{"compound": "YSc4GaN6", "space_group": "P2/m", "system": "neutral N vacancy (site 4 of 4), 24-atom cell, from the pure elements", "method": "optB88-vdW", "remark": "doubtful: it includes the strain energy of another functional's geometry", "formation energy E_f [eV]": 4.41}
{"compound": "NaAgGa2S4", "space_group": "I-4", "system": "neutral Ag-on-Ga antisite (site 1 of 2), 32-atom cell, from the pure elements", "method": "LDA", "remark": "doubtful: it includes the strain energy of another functional's geometry", "formation energy E_f [eV]": 3.56}
{"compound": "rhombohedral Au₆Zn₈Sn intermetallic", "space_group": "R3̄, no. 148", "system": "neutral Sn self-interstitial (Snᵢ), 30-atom supercell, referenced to the pure elements", "method": "PET-OMAD-S (machine-learned potential)", "formation energy E_f [eV]": 0.07}
{"compound": "In3Ga5Te4Se4", "space_group": "Pm", "system": "neutral In-on-Ga antisite (next to 1 Ga and 3 Se), 32-atom cell, from the pure elements", "method": "LDA", "remark": "doubtful: it includes the strain energy of another functional's geometry", "formation energy E_f [eV]": -0.01}